{"compound": "Yb2Cu(BO3)2", "space_group": "C2/m", "method": "DFT (r2SCAN)", "magnetisation μ_0M [T]": 0.099, "spin polarisation at the Fermi level [%]": -100}
{"compound": "CaMg5Sn6", "space_group": "C2/m", "method": "DFT (r2SCAN)", "mean Bader effective charge Q_B of Ca [e]": 1.33, "mean Bader effective charge Q_B of Mg [e]": 1.49, "mean Bader effective charge Q_B of Sn [e]": -1.46}
{"compound": "Mg4In2Bi", "space_group": "I-42d", "method": "DFT (r2SCAN)", "indium 5s density of states at the Fermi energy per eV per indium atom": 0.061, "indium 5p density of states at the Fermi energy per eV per indium atom": 0.87, "bismuth 6s density of states at the Fermi energy per eV per bismuth atom": 0.019, "bismuth 6p density of states at the Fermi energy per eV per bismuth atom": 0.58}
{"compound": "CrFe8", "space_group": "I4/mmm", "method": "DFT (r2SCAN)", "volume-normalised absorption cross-section of a small spherical particle in water over 400–700 nm [μm²/μm³]": 13, "volume-normalised absorption cross-section of a small spherical particle in water over 700–1350 nm [μm²/μm³]": 4.4}
{"compound": "HfCu4Zn8", "space_group": "I4/mmm", "method": "DFT (r2SCAN)", "ε_2^inter(3 eV)": 14, "ε_2^inter(5 eV)": 7.2}
{"compound": "B6C", "space_group": "R-3m", "method": "DFT (r2SCAN)", "lightness (L*)": 67, "CIELAB a*": -7, "CIELAB b*": 0.00, "C*_ab": 7}
{"compound": "BaPtP2", "space_group": "P2/m", "method": "DFT (r2SCAN)", "mean Bader effective charge Q_B of Ba [e]": 1.36, "mean Bader effective charge Q_B of Pt [e]": -0.52, "mean Bader effective charge Q_B of P [e]": -0.42}
{"compound": "Sc2Rh2Ga3Al", "space_group": "Cm", "method": "DFT (r2SCAN)", "unscreened free-electron (Drude) plasma energy [eV]": 4.72, "minimum unscreened plasma energy over polarizations [eV]": 4.41, "ħω of the lowest plasmon [eV]": 15.58, "−ε_1/ε_2 at 633 nm": 0.20, "solar absorptivity of the opaque material [%]": 41, "daylight transmittance of a 10 nm film [%]": 33}
{"compound": "Ti", "space_group": "Fmmm", "method": "DFT (r2SCAN)", "mean Bader effective charge Q_B of Ti [e]": 0.00}
{"compound": "Y2Ru3Ge5", "space_group": "Ibam", "method": "DFT (r2SCAN)", "occupation n_4d per Y atom": 2.1, "yttrium 4d band centre (filled states only, Fermi level at zero) [eV]": -2.86, "occupation n_4d per Ru atom": 7.5, "ruthenium 4d band centre (filled states only, Fermi level at zero) [eV]": -2.59, "occupation n_4s per Ge atom": 1.3, "germanium 4s band centre (filled states only, Fermi level at zero) [eV]": -9.25}
{"compound": "Sc4Au5In", "space_group": "P4/mmm", "method": "DFT (r2SCAN)", "mean Bader effective charge Q_B of Sc [e]": 1.67, "mean Bader effective charge Q_B of Au [e]": -1.42, "mean Bader effective charge Q_B of In [e]": 0.46}
{"compound": "CsAgPu2S4", "space_group": "Cmcm", "method": "r2SCAN+rVV10", "E above hull [meV per atom]": 21, "cohesive energy [eV atom⁻¹]": 4.64, "calculated density [g/cm³]": 6.78, "E_form (SOC) [eV atom⁻¹]": -1.656}
{"compound": "AcRhAsN", "space_group": "P4/nmm", "method": "DFT (r2SCAN)", "m(Rh) [μB]": 0.20}
{"compound": "C14H6Br2S4", "space_group": "P21/c", "method": "r2SCAN+rVV10", "occupation n_2p per C atom": 3.0, "occupation n_1s per H atom": 0.7, "normalized first moment of the occupied H 1s projected density of states about the VBM [eV]": -7.13, "occupation n_3p per S atom": 3.9, "normalized first moment of the occupied S 3p projected density of states about the VBM [eV]": -4.46, "occupation n_4p per Br atom": 5.0}
{"compound": "PtCu2Au", "space_group": "Pmmm", "method": "DFT (r2SCAN)", "volume-normalised absorption cross-section of a small spherical particle in water over 400–700 nm [μm²/μm³]": 19, "volume-normalised absorption cross-section of a small spherical particle in water over 700–1350 nm [μm²/μm³]": 4.8}
{"compound": "Co2RhIr9", "space_group": "P4/mmm", "method": "DFT (r2SCAN)", "abs(m_spin) on Co (SOC) [μB]": 1.98}